Within r2SCAN+rVV10, ZnPdO3 [R-3] is found to have a formation energy from the elements of -1.0 eV atom⁻¹.
TaP [P-6m2] was studied in DFT (r2SCAN), where its V/N equals 16 Å³ per atom.
Ti4MoN2 [I4/mmm] (spin-orbit: if heavy) was studied in DFT (r2SCAN), where its logarithmic moment ω_log of the Eliashberg spectral function at the r2SCAN level, after any spin-orbit correction equals 20.5 meV, its defect-free London length λ_L calculated with r2SCAN, including the spin-orbit correction if any equals 55 nm, its coherence length ξ of the defect-free superconductor from r2SCAN, with any correction for spin-orbit interaction equals 47 nm, its r2SCAN Fermi-surface spread of the superconducting gap Δ_k, including any spin-orbit correction equals 99 % and its r2SCAN λ⟨ω²⟩ with spin-orbit correction where applied equals 632 meV².
V2Ru4CuGe [P4/mmm] was studied in DFT (r2SCAN), where its V/N equals 13 Å³ per atom.
Within r2SCAN+rVV10, ZrSnGe2Se6 [P312] is found to have a shear modulus of 15 GPa and an elastic modulus (E) of 38 GPa.
TlHg3Cd3SnAs3Se12 [R3] was studied in hybrid DFT (HSE06), where its calculated smallest valence-to-conduction band separation at the same k-point equals 2.56 eV.
La3SiN4F [Pnma] was studied in r2SCANh, where its calculated smallest valence-to-conduction band separation at the same k-point equals 3.11 eV, its calculated E_gap with SO coupling equals 3.03 eV, its density equals 6.54 g/cm³ and its formation energy ΔE_cp relative to the most competing phases equals -26 meV atom⁻¹.
Li3Ti8Co8NiSn3Sb5 [R3m] was studied in r2SCAN+rVV10, where its calculated E_g equals 0.3 eV.